{"formula": "NbRh3Zn2", "sg": "P4/mmm", "xc": "r2SCAN", "imaginary part of the interband dielectric function at 0.5 eV": 58, "imaginary part of the interband dielectric function at 0.75 eV": 50, "imaginary part of the interband dielectric function at 1 eV": 35, "imaginary part of the interband dielectric function at 1.25 eV": 35, "imaginary part of the interband dielectric function at 1.5 eV": 26, "imaginary part of the interband dielectric function at 2 eV": 20}
{"formula": "Sc2ZrGa2", "sg": "P4/mbm", "xc": "r2SCAN", "imaginary part of the interband dielectric function at 0.5 eV": 53, "imaginary part of the interband dielectric function at 0.75 eV": 37, "imaginary part of the interband dielectric function at 1 eV": 23, "imaginary part of the interband dielectric function at 1.25 eV": 20, "imaginary part of the interband dielectric function at 1.5 eV": 19, "imaginary part of the interband dielectric function at 2 eV": 11}
{"formula": "Nb4SiC2", "sg": "Cmcm", "xc": "r2SCAN", "imaginary part of the interband dielectric function at 0.5 eV": 86, "imaginary part of the interband dielectric function at 0.75 eV": 63, "imaginary part of the interband dielectric function at 1 eV": 43, "imaginary part of the interband dielectric function at 1.25 eV": 30, "imaginary part of the interband dielectric function at 1.5 eV": 29, "imaginary part of the interband dielectric function at 2 eV": 28}
{"formula": "NbBe3", "sg": "R-3m", "xc": "r2SCAN", "imaginary part of the interband dielectric function at 0.5 eV": 60, "imaginary part of the interband dielectric function at 0.75 eV": 54, "imaginary part of the interband dielectric function at 1 eV": 38, "imaginary part of the interband dielectric function at 1.25 eV": 36, "imaginary part of the interband dielectric function at 1.5 eV": 32, "imaginary part of the interband dielectric function at 2 eV": 21}